According to optB88-vdW, CrMg3O6 [R3] (remark: without LO-TO splitting) has a highest-frequency Γ mode without LO–TO splitting of 739 cm^-1.
According to MACE-MPA-0 (machine-learned potential), Ni2HfY [P4/mmm] (remark: without LO-TO splitting) has a highest-frequency Γ mode without LO–TO splitting of 162 cm^-1.
According to MACE-MPA-0 (machine-learned potential), Pb4La3 [Immm] (remark: without LO-TO splitting) has a highest-frequency Γ mode without LO–TO splitting of 120 cm^-1.
At the GGA-PBEsol level, LaRuSn [P4/nmm] (remark: without LO-TO splitting) shows a highest-frequency Γ mode without LO–TO splitting of 207 cm^-1.